{"compound": "Ca2NI", "space_group": "P63/mmc", "system": "ε_biax = +3% in the (10-10) plane, all other strains zero", "method": "r²SCAN+D3(BJ)-ATM", "calculated E_gap [eV]": 2.74}
{"compound": "HgAg2SbTe4", "space_group": "I-42m", "method": "HSE06", "calculated E_gap [eV]": 0.00}
{"compound": "CoLi3O4", "space_group": "Cmmm", "method": "HISS", "remark": "not the ground state", "calculated E_gap [eV]": 1.79}
{"compound": "CuHg2AlTe4", "space_group": "I-4", "method": "HSE06", "calculated E_gap [eV]": 0.96}
{"compound": "TaRb2FrO4", "space_group": "I-42m", "system": "ε_biax = +2% in the (001) plane, all other strains zero", "method": "PBEsol", "calculated E_gap [eV]": 3.22}
{"compound": "Al2MgCa", "space_group": "Fm-3m", "system": "in the CaMgIn2 lattice", "method": "LDA (VWN)", "calculated E_gap [eV]": 0.00}
{"compound": "PN2Cl5", "space_group": "P1", "method": "DD-RSH-CAM", "calculated E_gap [eV]": 6.22}
{"compound": "Ca2CN2O", "space_group": "R-3m", "method": "r²SCAN50", "calculated E_gap [eV]": 8.12}